{"formula": "CH2CHC(ads) → CHCHC(ads) + H(ads) on the Rh(111) surface", "xc": "optB88-vdW//rev-vdW-DF2", "remark": "the same calculation in rev-vdW-DF2 missed its lab check", "energy barrier for the surface reaction from the adsorbed initial state [eV]": 0.66}
{"formula": "HCOOH* decomposition to COOH* + H* over Ru(0001) in the presence of coadsorbed ethylcyclopentadienyl (EtCp) at 1.9 nm⁻²", "case": "supercell area of 1.59 nm²", "xc": "RPBE//rev-vdW-DF2", "energy barrier for the surface reaction from the adsorbed initial state [eV]": 0.83, "E_a,rev (from separately adsorbed products) [eV]": 1.33}
{"formula": "bond scission in Mo(HI)(NH)* to give Mo(NH)* and HI* on a β-Mo2N(001) slab terminated by Mo and N atoms", "xc": "rev-vdW-DF2", "remark": "this method missed its lab check", "energy barrier for the surface reaction from the adsorbed initial state [eV]": 0.37}
{"formula": "breakdown of SiH3N(CH3)2 already adsorbed on molybdenum (321) into N(CH3)2* and SiH3*", "xc": "optB88-vdW//rev-vdW-DF2", "remark": "the same calculation in rev-vdW-DF2 missed its lab check; it probably has a faster way to split", "energy barrier for the surface reaction from the adsorbed initial state [eV]": 0.22, "transition-state energy relative to the gas-phase reactant [eV]": -2.57}